DFT results

Ti₂ScTlS₆ in Pmm2 | PBE0 | theoretical lowest direct band-gap energy E_dir: 1.904 eV